Relaxed structures from a DFT study of the reaction Al(N(CH3)2)3* → Al(N(CH3)2)2* + N(CH3)2* on Al-terminated θ-CuAl2(001) precovered with 2.2 acac per nm²

They can include metastable forms and reference structures, such as a clean host or a free molecule. Learned potentials proposed many of the starting structures, and made any amorphous part.

A slab (Al80C20Cu30H28O8), relaxed in rev-vdW-DF2 with the first 60 atoms held:
166
Lattice="13.5152 0 0 0 13.5152 0 0 0 27.5" pbc="T T F"
Al 2.275 0.068 6
Al 5.474 0.428 6
Al 13.447 2.275 6
Al 3.131 2.635 6
Al 7.681 2.771 6
Al 10.88 3.131 6
Al 5.338 4.978 6
Al 8.537 5.338 6
Al 13.087 5.474 6
Al 2.771 5.834 6
Al 10.744 7.681 6
Al 0.428 8.041 6
Al 4.978 8.177 6
Al 8.177 8.537 6
Al 2.635 10.384 6
Al 5.834 10.744 6
Al 10.384 10.88 6
Al 0.068 11.24 6
Al 8.041 13.087 6
Al 11.24 13.447 6
Cu 0 0 7.218
Cu 9.461 1.352 7.218
Cu 5.406 2.703 7.218
Cu 1.352 4.055 7.218
Cu 10.812 5.406 7.218
Cu 6.758 6.758 7.218
Cu 2.703 8.109 7.218
Cu 12.164 9.461 7.218
Cu 8.109 10.812 7.218
Cu 4.055 12.164 7.218
Al 3.987 0.924 8.435
Al 7.186 1.284 8.435
Al 11.736 1.419 8.435
Al 1.419 1.779 8.435
Al 9.393 3.627 8.435
Al 12.591 3.987 8.435
Al 3.627 4.122 8.435
Al 6.826 4.482 8.435
Al 1.284 6.33 8.435
Al 4.482 6.69 8.435
Al 9.033 6.826 8.435
Al 12.232 7.186 8.435
Al 6.69 9.033 8.435
Al 9.889 9.393 8.435
Al 0.924 9.529 8.435
Al 4.122 9.889 8.435
Al 12.096 11.736 8.435
Al 1.779 12.096 8.435
Al 6.33 12.232 8.435
Al 9.529 12.591 8.435
Cu 0 0 9.653
Cu 9.461 1.352 9.653
Cu 5.406 2.703 9.653
Cu 1.352 4.055 9.653
Cu 10.812 5.406 9.653
Cu 6.758 6.758 9.653
Cu 2.703 8.109 9.653
Cu 12.164 9.461 9.653
Cu 8.109 10.812 9.653
Cu 4.055 12.164 9.653
Al 2.841 5.834 10.707
Al 10.629 7.676 10.736
Al 2.294 0.092 10.796
Al 5.531 0.443 10.821
Al 3.124 2.618 10.825
Al 10.87 3.129 10.803
Al 5.385 4.976 10.818
Al 8.526 5.339 10.797
Al 0.437 7.989 10.832
Al 2.655 10.407 10.833
Al 10.384 10.896 10.836
Al 0.066 11.258 10.843
Al 11.232 13.427 10.769
Al 13.439 2.3 10.893
Al 7.694 2.796 10.884
Al 13.06 5.409 10.918
Al 4.996 8.207 10.877
Al 8.074 8.545 10.902
Al 5.883 10.799 10.88
Al 8.055 13.077 10.925
Cu 0.053 0.045 12.143
Cu 9.454 1.351 12.112
Cu 5.424 2.768 12.11
Cu 1.345 4.074 12.065
Cu 6.685 6.737 12.106
Cu 4.117 12.217 12.109
Cu 10.802 5.388 12.159
Cu 2.745 8.159 12.157
Cu 12.142 9.452 12.18
Cu 8.142 10.812 12.186
Al 3.619 4.344 12.959
Al 12.339 7.159 12.957
Al 9.817 9.068 12.979
Al 0.98 9.711 13.047
Al 4.303 9.947 13.028
Al 3.937 0.971 13.062
Al 11.757 1.358 13.065
Al 1.604 6.273 13.142
Al 11.963 11.824 13.055
Al 1.859 12.184 13.145
Al 7.19 1.402 13.24
Al 1.43 1.841 13.297
Al 8.791 6.233 13.318
Al 6.352 12.326 13.348
Al 9.475 12.654 13.332
Al 10.117 3.364 13.443
Al 4.529 6.903 13.438
Al 6.756 9.004 13.411
Al 12.832 3.945 13.633
Al 6.302 4.625 13.551
O 8.008 4.828 14.248
O 0.133 6.638 14.21
O 9.138 7.793 14.236
O 0.617 2.772 14.775
C 8.722 3.7 14.903
C 13.237 5.413 15.041
O 5.035 7.569 15.045
C 7.905 8.415 15.017
O 8.804 12.816 15.008
O 6.129 11.919 15.126
C 7.748 2.552 15.156
O 5.752 3.835 15.176
H 9.096 10.233 15.3
H 11.343 6.393 15.52
C 6.441 2.821 15.614
H 8.242 1.727 15.682
H 3.173 2.629 15.728
C 1.275 3.589 15.657
C 0.916 4.892 15.76
C 5.935 7.113 15.943
C 7.263 7.404 15.893
C 8.593 9.447 15.892
H 4.969 1.304 15.962
C 12.23 5.974 16.027
H 9.793 5.124 16.147
C 9.204 4.207 16.259
C 8.749 12.778 16.297
C 2.38 2.95 16.422
C 6.357 12.025 16.389
C 5.715 1.889 16.534
H 1.426 5.522 16.501
H 9.347 8.961 16.539
H 7.856 9.938 16.538
H 12.69 6.782 16.626
H 10.389 0.575 16.723
H 9.838 3.45 16.748
H 11.896 5.185 16.716
H 4.718 5.496 16.654
H 7.88 6.99 16.703
H 10.793 12.373 16.739
H 2.022 2.048 16.945
H 8.347 4.427 16.922
H 6.395 1.193 17.034
H 4.946 10.569 17.045
H 4.316 12.218 16.997
C 7.57 12.441 16.972
C 10.015 13.1 17.032
H 2.812 3.651 17.149
C 5.323 6.319 17.062
H 5.163 2.481 17.279
C 5.204 11.62 17.262
H 4.649 6.971 17.643
H 6.086 5.908 17.736
H 7.608 12.45 18.061
H 9.888 13.078 18.121
H 5.418 11.731 18.331
